With DFT-PBEsol, we obtain for a film, in (101̄0) orientation, of AlCu (approximately 7 Å thick, {211} in cubic notation, with silver replacing the outermost copper) a workfunction of 4.37 eV.

Calculations on MnNbO₄(1 0 0) surface in I4̄m2, #119 (5.9-Å-thick slab) with DFT-PBE yield a magnetic moment per atom of 0.67 μB per atom.

With PET-OMat-S (machine-learned potential), we obtain for B20 NiSi in P213 a formation enthalpy of -0.40 eV/atom. When NiSi (Pnma) is measured, the formation enthalpy is -89.6 kJ/mol, or -0.464 eV/atom (298 K).

Calculations on Ru3Pt in Imm2 with DFT (LDA) yield a N(E) within ~0.2 eV of E_F of 1.092 states/eV per atom and an average band velocity magnitude at E_F of 3.850 10⁵ m/s.

Calculations on the (110) surface of NbP in I41md (8.2 Å film) with DFT-PBE (remark: doubtful: it includes the strain energy of another functional's geometry) yield a surface formation energy of 2.22 J m⁻².

Calculations on a gold-for-platinum substitution in half-Heusler TiPtGe in F4̄3m, #216 (1 out of 8) with DFT (r2SCAN) yield a computed largest E_g near the Fermi energy of 1.077 eV and a computed E_LUMO − E_HOMO of 0.000 eV.

Calculations on the neutral silicon vacancy (site 1 of 3) in HfTiZr₂Si₄O₁₆ in C2, #5 (24-site supercell) with PBE0 yield a computed E_LUMO − E_HOMO of 3.167 eV, a net μ_spin per cell of 4 μB and a maximum site-projected spin moment of 0.750 μB.

Calculations on Cd₂HgS₂Se(112̄0) surface in P3m1, #156 (8.5-Å-thick slab) with BLYP (remark: doubtful: it includes the strain energy of another functional's geometry) yield a surface formation energy of 0.25 J m⁻².

With SCAN, we obtain for neutral boron on the phosphorus site in zinc-blende boron phosphide in F4̄3m, #216 (54-atom host supercell, P-rich regime) (remark: doubtful: it includes the strain energy of another functional's geometry) a formation energy of 4.77 eV.

Calculations on InGaPAs in P1 with DFT-PBE yield an a-axis lattice constant of 4.132 Å, a unit cell dimension b of 7.171 Å and a lattice constant c of 10.92 Å.

Calculations on an indium-for-cadmium substitution in Li₂CdPb in Fm3̄m, #225 (1 out of 8) with PBE+D3(BJ) (remark: doubtful: it includes the strain energy of another functional's geometry) yield a substitutional energy of -0.14 eV.

With SevenNet-0 (machine-learned potential), we obtain for the neutral oxygen vacancy (site 4 of 6) in Ga₃AlO₆ in Cm, #8 (pure-element reservoirs, 30-atom supercell) a formation energy of 5.30 eV.

With r2SCAN+rVV10, we obtain for Ta₂W(1 1 0) surface in P4/mmm, #123 (9.2-Å-thick slab) (remark: doubtful: it includes the strain energy of another functional's geometry) a surface formation energy of 3.12 J m⁻².

With rev-vdW-DF2, we obtain for the neutral ruthenium vacancy in Heusler TiRu₂Al (pure-element reservoirs, 32-atom supercell) (remark: doubtful: it includes the strain energy of another functional's geometry) a formation energy of 2.33 eV.

Calculations on CeRuPO in P4/nmm, #129 with DFT-PBEsol yield a N(E) within ~0.4 eV of E_F of 1.099 states/eV per atom, a spin polarization near the Fermi level of 45.66 % and a maximum site-projected spin moment of 0.483 μB.

Calculations on barium pernitride in C2/c, #15 with DFT-PBEsol yield a formation enthalpy of -0.67 eV/atom. Measurements on it find a formation enthalpy of -41 kcal/mol (298 K).